Calculated properties

Crystal	Case	Method	Remark	Change in atomic-sphere s occupancy Δns (same atom, with the defect minus without)
amorphous 3:1:2 indium-gallium-zinc oxide	In atom (with a share of the trapped electrons; neighbours O at 2.03, 2.13, 2.13, 2.30 and 2.40 Å; nearest metal In at 2.90 Å; 2.17 Å from the defect) at an O vacancy (charge 0; the missing O was bonded to 4 In; nearest metals In at 2.0 Å, In at 2.1 Å, In at 2.2 Å, In at 2.6 Å and Ga at 3.5 Å)	r²SCAN	a learned potential made the glass; includes a lasting rearrangement of the glass	0.07
amorphous In-Ga-Zn oxide (In:Ga:Zn = 1:1:2)	In atom (with a share of the trapped electrons; neighbours O at 2.15, 2.15, 2.22 and 2.31 Å; H at 2.37 Å; nearest metal Ga at 2.74 Å; 2.03 Å from the defect) at an O vacancy holding one H (charge -1; as H on metal; the missing O was bonded to 1 In, 1 Ga and 2 Zn; nearest metals In at 2.0 Å, Zn at 2.0 Å, Zn at 2.1 Å, Ga at 2.2 Å and Zn at 3.4 Å)	r²SCAN	a learned potential made the glass; metals trap two of the electrons, and in HSE06 such forms are almost never as stable as charge +1	0.09
a-In-Ga-O (cation ratio In:Ga = 1:5)	Ga atom (with a share of the trapped electrons; neighbours O at 1.84, 1.88 and 1.91 Å; nearest metal In at 2.62 Å; 2.62 Å from the defect) at an O vacancy holding one H (charge -1; as H on metal; the missing O was bonded to 3 Ga; nearest metals Ga at 1.8 Å, Ga at 1.8 Å, Ga at 2.6 Å, Ga at 3.4 Å and Ga at 3.5 Å)	r²SCAN	a learned potential made the glass; metals trap two of the electrons, and in HSE06 such forms are almost never as stable as charge +1; includes a lasting rearrangement of the glass	0.14
amorphous 5:1:3 indium-gallium-zinc oxide	In atom (with a share of the trapped electrons; neighbours O at 2.15, 2.26, 2.27, 2.31 and 2.49 Å; nearest metal Zn at 2.87 Å; 2.91 Å from the defect) at interstitial H (charge -1; as a hydroxyl; nearest metals Zn at 2.3 Å, Zn at 2.4 Å, In at 2.5 Å, Zn at 2.7 Å and Ga at 2.8 Å)	r²SCAN	a learned potential made the glass; the structure isn't a minimum in HSE06; it may ionize in a larger cell; metals trap two of the electrons, and in HSE06 such forms are almost never as stable as charge +1; includes a lasting rearrangement of the glass	0.09